{"compound": "AlH(CH3) on Al-terminated RuAl(100) with 5.6 Cl atoms per nm² preadsorbed", "system": "1.07 nm² cell", "method": "rev-vdW-DF2", "remark": "this method missed its lab check on clean surfaces; the search may have missed a lower arrangement of the layer", "formation energy from bulk Al and gaseous CH4 [eV]": -0.77, "ΔE_ads relative to the clean surface (positive = weaker adsorption) [eV]": -0.96}